Computed values

[PET-MAD-S 1.6+D3(BJ) (machine-learned potential)] Si₃As₄ (P31c), under biaxial strain of -3.6% in the (0001) plane: lowest optical phonon at the zone centre (negative if imaginary) = 57.86 cm⁻¹
[PET-OMat-S+D3(BJ) (machine-learned potential)] BiSbSeTe₂ (R3m): lowest optical phonon at the zone centre (negative if imaginary) = 45.94 cm⁻¹
[DFT (PBE)] ordered Nb₀.₅Ta₀.₅ (P4/mmm): lowest optical phonon at the zone centre (negative if imaginary) = 116.1 cm⁻¹
[PET-OMat-S (machine-learned potential)] Fe₂PCl (P4̄m2): lowest optical phonon at the zone centre (negative if imaginary) = 101.9 cm⁻¹
[MACE-MPA-0 (machine-learned potential)] ordered Sn₀.₂Ge₀.₂Si₀.₆ (R3m): lowest optical phonon at the zone centre (negative if imaginary) = 47.57 cm⁻¹
[BLYP] perovskite-type Sc₃BIn: lowest optical phonon at the zone centre (negative if imaginary) = 108.7 cm⁻¹
[DFT (r2SCAN)] Mg-Al compound MgAl (R3̄m): lowest optical phonon at the zone centre (negative if imaginary) = 161.0 cm⁻¹
[PET-OMat-S (machine-learned potential)] niobium titanium silicide (NbTiSi₄) (F222): lowest optical phonon at the zone centre (negative if imaginary) = 193.5 cm⁻¹